HSE06+D3(BJ)//r2SCAN+rVV10 predicts that a 6-atom Ti cluster on bare Si(100), with buckled dimers (p(2×2)) (lowest form found, unreacted with the surface) (remark: the same calculation in r2SCAN+rVV10 missed its lab check; an atom lies within the surface; a larger cell may hold a lower, longer shape; rests on an intact structure that is metastable against reacting with the surface; the program warned about an electronic state; the flat form isn't level) has a cluster binding energy per atom vs. separated adatoms on the surface (positive = bound) of 0.16 eV, a binding energy per atom relative to free atoms (positive = bound) of 4.69 eV and a reaction energy for dissociation into adsorbed fragments of 4 and 2 atoms of 0.42 eV.
CCSD(T)//ωB97X-D3(BJ) predicts that the gas-phase reaction e + YCl → Cl⁺ + Y + 2e (remark: not checked against measurements; an atom's spin-orbit lowering may be too small) has a thermochemical onset at 0 K of 18.19 eV.
r2SCAN predicts that the coincidence interface of NiAl(110) with Al-terminated α-Al2O3(0001) (domain-matched at 8:5 surface unit cells, 0° twist, Al2O3 carrying strains of -1.8% and -3.7%) (remark: not checked against measurements; an idealized interface; the partner is strained, as a thick film wouldn't be; a lower structure may exist; the conductor's atoms have changed the termination) has an energy per unit area to cleave the NiAl just behind its interfacial layer of 3.44 J/m².
CCSD(T)//ωB97X-D3(BJ) predicts that gaseous BeI2 (name: beryllium diiodide) (remark: not checked against measurements) has a vertical ionisation energy (VIE) of 9.89 eV, a first adiabatic ionization energy of 9.85 eV, an EA (adiabatic) of 0.68 eV and a vertical detachment energy of the anion of 1.66 eV.
BEEF-vdW on rescaled rev-vdW-DF2 geometries gives outward diffusive transport of boron at the stepped (321)-oriented Mo surface (1.8 B nm⁻², initial state: lowest-energy site 2.15–4.3 Å deep, final state: lowest-energy site ≤ 2.15 Å deep) (remark: not checked against measurements) a zero-point-exclusive overall barrier height of 1.25 eV.
ωB97M-V//ωB97X-D3(BJ) gives the gas-phase dissociation GaMe3(AsH3)⁻ → GaMe2(AsH3)⁻ + CH3 (remark: not checked against measurements; the ion is at best metastable; a dipole-bound anion wouldn't show in this basis) a D(0 K) of 2.27 eV.
rev-vdW-DF2 gives CF3 on the Ru(0001) surface covered by one monolayer of H occupying fcc threefold hollows (intact molecule, surface coverage 0.99 nm^-2) (remark: at best metastable, as a reacted form is lower in r2SCAN+rVV10) a d_min(C_ads-Ru_surf) of 2.17 Å.
r2SCAN+rVV10 predicts that monoclinic (P21/c) HfO2 where Gd and Sc occupy 3.12% and 3.12% of the cation sites and compensating vacancies occupy 1.56% of the O sites (fully relaxed Hf30GdScO63 supercell, one special quasi-random structure) (remark: not checked against measurements) has a bulk modulus (Voigt–Reuss–Hill average) of 187 GPa and an isotropic aggregate shear modulus, (GV + GR)/2 of 100 GPa.